Simulation summary

Crystal	Space group	Case	Theory	Result
PtNi4	I4/m, no. 87	V_Pt^{×}, 30-atom cell	r²SCAN	density of states within about 0.4 eV of the Fermi level 1.057 states/eV per atom; spin polarisation near the Fermi level -70.44 %; net spin moment of the cell 20.51 μB; largest spin moment on one atom 0.885 μB
Lu2TlF7	Cmmm, no. 65	(100) face, 10.3 Å film	r²SCAN	calculated smallest direct gap 5.875 eV
TaWMo2	P4/mmm, no. 123	-	HSE	density of states within about 0.4 eV of the Fermi level 0.383 states/eV per atom
VSnSSe3	Pm	sheet, 1 layer	BEEF-vdW	work function 5.8 eV